{"compound": "isolated slab with 6 metal-atom layers built from bulk ferroelectric Pca21 HfO₂ in the (001) orientation", "system": "polar c axis, in-plane lattice parameters relaxed, as-cut surface areas, clean surfaces, faces labeled by the as-cut polarization", "method": "one-shot HSE06 on r²SCAN+rVV10 orbitals and geometries", "remark": "not checked against measurements; the film left that phase as it relaxed, and what it became depends on the search; the k-mesh can miss a band edge", "IP of the P+ surface [eV]": 8.68, "E_vac − E_VBM at the negative polar surface [eV]": 8.68, "EA of the positively polarized surface [eV]": 2.84, "EA (negative polar face) [eV]": 2.84, "calculated VBM–CBM gap (counting any surface states) [eV]": 5.85}